Compound & Symmetry & Case & Theory & Remark & Result \\
\hline
ZnGaF5 & Immm & +3% uniaxial strain along [100], other dimensions held & HSE & - & calculated lowest direct bandgap 6.567 eV; tension-positive uniaxial stress 5.710 GPa \\
V2Pb & I4/mmm & - & WC & - & calculated band gap 0.00 eV \\
hexagonal NiZrSi & P6₃mc & on the lattice of ZrPdSi & r²SCAN & - & mean nearest-neighbour (NN) spacing 2.576 Å; average of the 7 shortest interatomic distances from the Ni site 2.600 Å \\
tetragonal AgMn₂Ta₃ & P4/mmm & - & PET-OMat-S (machine-learned potential) & - & minimum optical phonon frequency ω_min at the Γ point (imaginary modes negative) 66.40 cm-1 \\
GeSbGaTe4 & - & sheet & r²SCAN & doubtful & electron affinity 4.63 eV \\
monoclinic AlAgGeO₄ & C2 & - & MACE-MPA-0 (machine-learned potential) & - & isotropic shear modulus μ (Hill approximation) 25.99 GPa; VRH Young's modulus 68.24 GPa; maximum zone-centre phonon frequency ω_max of the modelled cell 863.9 cm-1; total energy with respect to the I4̄ configuration with 100% unlike-atom pairs 16.04 meV atom⁻¹; Poisson's ratio (Hill) 0.313; longitudinal wave velocity of the polycrystalline aggregate 4.721 km s⁻¹ \\
tetragonal Lu₅Se₄P & I4/mmm & - & SevenNet-l3i5 (machine-learned potential) & - & minimum optical phonon frequency ω_min at the Γ point (imaginary modes negative) 29.39 cm-1 \\
cubic CoMoTaTi & F4̄3m & - & GGA-PBEsol & without LO-TO splitting & maximum zone-center phonon frequency (no LO-TO splitting) 258 cm-1 \\